Simulation summary

When a 4-atom W cluster on bare monoclinic ZrO2(-111) (lowest heaped or upright form) is calculated with r²SCAN+rVV10, the shortest W-W distance within the cluster is 2.31 Å, the shortest distance to a surface O atom is 2.11 Å, the net Bader charge on the cluster is 0.80 e, the net Hirshfeld spin moment on the cluster is 1.6 μB and the adhesion energy against the free cluster frozen in this shape (positive if bound) is 7.79 eV.